First-principles data

Cd3SSeTe (P3m1) by SevenNet-0 (machine-learned potential) -> enthalpy of formation -0.6 eV/atom
TaSi4C5 (P3m1), biaxially strained by -0.75% in the (0001) plane by PET-OMat-S (machine-learned potential) -> volume per atom 11 Å^3/atom
YGa5N6 (P3m1) by PET-MAD-S 1.6 (machine-learned potential) -> elastic stiffness constant C11 287.0 GPa, elastic stiffness constant C12 100.0 GPa, elastic stiffness constant C13 93.60 GPa, elastic stiffness constant C33 337.5 GPa, elastic stiffness constant C44 -154.4 GPa
TaTe4 (P4/mcc) by PET-OMat-S (machine-learned potential) -> Hill-averaged shear modulus GH 11.45 GPa, modulus of elasticity (Hill average) 30.55 GPa, elastic stiffness constant C11 40.11 GPa, elastic stiffness constant C12 32.42 GPa, elastic stiffness constant C13 6.77 GPa, elastic stiffness constant C33 111.7 GPa
CuSiSb2 (P4/mmm), under 4 GPa by DFT-PBEsol -> volume per atom 19 Å^3/atom
ScAlGa2O6 (R3) by MACE-MPA-0 (machine-learned potential) (remark: without LO-TO splitting) -> highest-frequency Γ mode without LO–TO splitting 657 cm-1
GeSb2S4 (I-4m2) by rVV10 -> theoretical band gap Eg 0.0 eV
AgIn3 (P-6m2) by DFT (LDA) -> D(E) averaged from about 0.2 eV below to about 0.2 eV above EF 0.404 states/eV per atom, Fermi velocity averaged over the Fermi surface 10.34 10⁵ m/s
YbMn2Sb2 (P-3m1), biaxially strained by -1% in the (0001) plane by r2SCAN+rVV10 (remark: 4f moments left out) -> total magnetic moment per atom 0.0 μB/atom
ordered Ta0.25Nb0.75C (Pmmm) by DFT-r2SCAN -> volume per atom 11 Å^3/atom
ordered Mg0.25Zn0.75O (Pmm2), +1.6% [100] uniaxial strain by DFT-PBE -> electron effective mass 0.20 m₀
MoSeTe, 2D form by DFT-PBE (remark: doubtful) -> D(E) averaged from about 0.2 eV below to about 0.2 eV above EF 0.208 states/eV per atom